Calculated properties

| crystal | space group | system | functional | remark | result | lab value |
|---|---|---|---|---|---|---|
| hexagonal Gd2O3 | - | (0001)-oriented surface, 5.8 Å film | DFT-PBE | - | maximum site-projected spin moment 6.883 μ_B | - |
| tantalum arsenide TaAs2 | C2/m | - | DFT-PBEsol | - | ΔHf -0.5 eV per atom | - |
| HfGeO4 | Cmmm | neutral O interstitial, 24-atom cell, from the pure elements | DFT-PBE | - | formation energy E_f 1.4 eV | - |
| NaBaInGa2P4 | P-42m | - | DFT-PBEsol | doubtful: it includes the strain energy of another functional's geometry | ΔH_mix relative to NaBaIn3P4 (P-43m) and NaBaGa3P4 (P-43m) -12.21 meV per atom | - |
| vacancy-ordered double perovskite Rb2SnBr6 | - | - | HSE06@PBE | - | theoretical Eg^dir 2.294 eV | - |
| L12 Ni3Fe | - | (111)-oriented surface, 8.2 Å film | vdW-DF-C09 | - | workfunction 5.0 eV | - |
| SiGe | Pmm2 | - | HSE06@PBE | - | theoretical widest band gap in the vicinity of the Fermi level 0.975 eV; theoretical energy of the lowest unoccupied state relative to the highest occupied state 0.975 eV | Si0.5Ge0.5 (alloy, amorphous): optical gap = 1.45 eV (film, hydrogenated a-Si,Ge:H, about 50 at.% Ge, glow discharge, Tauc plot) |
| HgZnSeTe | R3m | neutral Hg antisite on the Se site (Hg_Se), 28-atom cell | DFT-PBEsol | - | average displacement of first-nearest-neighbor atoms away from the defect site 0.170 Å; maximum atomic displacement in the host lattice 0.402 Å | - |